{"formula": "SF6 adsorbed on silicon (100)-(2×1) terminated with one F per dimer atom", "case": "coverage 0.85 per nm², reacted: split into SF4 (unbound) and 2 × F (on Si), 2 S-F bonds opened", "xc": "ωB97M-V//r2SCAN+rVV10", "remark": "not checked against measurements; other products may be lower", "reactive adsorption energy from the gas (negative if exothermic) [eV]": -4.41}
{"formula": "Pt8Ti", "sg": "No. 139", "case": "r2SCAN structure", "xc": "r2SCAN+SOC", "ballistic conductance per unit area across the (001) plane [×10¹⁵ S/m²]": 0.888, "ballistic conductance per unit area across the (100) plane [×10¹⁵ S/m²]": 0.804, "ballistic conductance per unit area across the (110) plane [×10¹⁵ S/m²]": 0.786, "ballistic conductance per unit area across the (101) plane [×10¹⁵ S/m²]": 0.880, "ballistic conductance per unit area across the (111) plane [×10¹⁵ S/m²]": 0.870}
{"formula": "Pca21-phase HfO2 with scandium on 6.25% of its cation sites, 1.56% of its O sites vacant to compensate and a further 1.56% vacant without compensation", "case": "stress-free, one quasi-random Hf30Sc2O62 cell, uniform polarization reversal with oxygen crossing the cation planes, through Pbcm", "xc": "r2SCAN+rVV10", "remark": "this method missed its lab check; real films switch at far lower fields", "intrinsic coercive field for forward switching, from the steepest slope of the energy path [MV/cm]": 17.8, "E_c (intrinsic, max. path slope, backward) [MV/cm]": 17.2}
{"formula": "(O2)_i in amorphous In–Ga–Zn–O (In:Ga:Zn = 4:2:3)", "case": "at a site beside a void where it rests at charge 0 as a triplet O2 molecule, with O bonded to no metal, and O bonded to In at 2.59 Å, Fermi level at the conduction band minimum, against O2 gas", "xc": "DD-PBE0", "remark": "a learned potential made the glass; not checked against measurements, and a related check on crystals missed; without dispersion; one site in one model", "formation energy of the defect in the 0 charge state [eV]": 1.08, "formation energy of the defect in the -2 charge state [eV]": -0.83}